{"formula": "CrTaC₂", "sg": "P-6m2, No. 187", "case": "pressure: 20 GPa", "xc": "PBE", "relative volume variation [%]": -6.820}